Q: What does r²SCAN give for a K_Nb center in ferroelectric LiNbO3?
A: The K–O nearest-neighbour bond length for charge -2 is 2.35 angstrom, the Δr(K) from the lattice site, q = -2 is 0.45 angstrom, the K–O nearest-neighbour bond length for charge -4 is 2.31 angstrom and the Δr(K) from the lattice site, q = -4 is 0.19 angstrom.